Task: estimate the transition-state theory on rev-vdW-DF2//r2SCAN+rVV10 result for the reaction [C6H5N]H* + HfCl4 → [C6H5N]HfCl3* + HCl at a full inhibitor layer of aniline (bound by aniline → C6H6N* + ½ H2; 2.0 per nm²) on bare (0001) face of cobalt (surface cell area 1.47 nm², p = 10 Pa) (remark: not checked against measurements; from a constrained structure, not a true saddle; the true top may be higher; with estimated vibrations).
Answer: Arrhenius activation energy of the reaction from the adsorbed state (250 °C) 1.29 eV, log10 of the rate constant of the reaction from the adsorbed state in s⁻¹ (250 °C) 0.7 and log10 of the reaction probability per collision (250 °C) -0.4

Q: What does optB88-vdW//rev-vdW-DF2 give for adsorbed SiH$_{2}$Br$_{2}$ on the silicon-terminated (210) surface of HfSi (indexed with b < c < a) (remark: the same calculation in rev-vdW-DF2 missed its lab check on binding energies; some starts fell apart, so it may be short-lived)?
A: The harmonic free energy of adsorption at 10 Pa (200 °C) is -0.73 eV, the harmonic free energy of adsorption at 10 Pa (300 °C) is -0.47 eV and the harmonic free energy of adsorption at 10 Pa (400 °C) is -0.22 eV.

Q: What does harmonic transition-state theory on optB88-vdW//rev-vdW-DF2 give for the reaction Co(tmeda)* → Co(CH3N(CH2)CH2CH2N(CH3)CH3)* + H* on Al/Co-terminated CoAl(110) (tmeda: tetramethylethylenediamine) (remark: the same calculation in rev-vdW-DF2 missed its lab check on barriers; the program warned about an electronic state)?
A: The log10 of the forward rate constant in s⁻¹ (200 °C) is 3.3, the log10 of the forward rate constant in s⁻¹ (300 °C) is 4.9, the log10 of the forward rate constant in s⁻¹ (400 °C) is 6.1 and the log10 of the backward rate constant in s⁻¹ (300 °C, per site at unit coverages) is 5.3.

Task: estimate the r2SCAN+rVV10//rev-vdW-DF2 result for CH$_{3}$I surface species on a Mo$_{3}$Si(110) slab with silicon termination (remark: the same calculation in rev-vdW-DF2 missed its lab check on binding energies).
Answer: harmonic free energy of adsorption at 10 Pa (200 °C) 0.33 eV, harmonic free energy of adsorption at 10 Pa (300 °C) 0.55 eV and harmonic free energy of adsorption at 10 Pa (400 °C) 0.77 eV